DFT results

one-shot HSE06 on r²SCAN+rVV10 orbitals and geometries predicts that a free-standing (112) film of 8 cation layers cut from tetragonal (P42/nmc) Hf0.5Zr0.5O2 (indexed on a 3.6 × 3.6 × 5.2 Å cell, Hf and Zr in alternate planes, with 3 × (O added as a peroxide) on each face per 37 Å² cell) (remark: not checked against measurements) has a parent-crystal ΔE vs. bulk monoclinic (P21/c) of 125.9 meV per cation.